| crystal | symmetry | method | remark | result |
|---|---|---|---|---|
| barium europium molybdenum oxide (Ba2EuMoO6) | Fm-3m, No. 225 | r²SCAN | - | relative increase in magnetic moments upon 1% volume expansion 0.01 % |
| Er7Si2Po2 | Imm2 | r²SCAN | 4f moments left out | magnetic moment 0.17 Bohr magnetons per atom |